First-principles data

According to TASK, neutral interstitial B in ordered Hf₀.₅Ti₀.₅N [R3m, no. 160] (calculated in a cell of 28 atoms) has a mean density of states in a window of roughly ±0.4 eV centred on EF of 0.332 states/eV per atom. At the HSE12 level, La₂ScPt₃Si₄ [P4̄m2, no. 115] shows a mean density of states in a window of roughly ±0.4 eV centred on EF of 0.302 states/eV per atom.